{"formula": "In3Al3P2As4", "sg": "P3m1, trigonal", "case": "ε_biax = -0.75% in the (0001) plane", "xc": "PBEsol+D3(BJ)", "average electron effective mass [m_e]": 0.07}